Computed values

compound  space group  theory  result
Mn3Fe3PtNi  P4mm  PET-OMat-S (machine-learned potential)  frequency of the lowest Γ-point optical mode (negative values denote imaginary frequencies) 111.8 cm⁻¹
RbCdInCl6  P312  PBEsol  frequency of the lowest Γ-point optical mode (negative values denote imaginary frequencies) 44.08 cm⁻¹; orientationally averaged electronic relative permittivity ε_r,∞ 2.828; polarization-averaged long-wavelength refractive index 1.682; refractive index difference n_e − n_o -0.120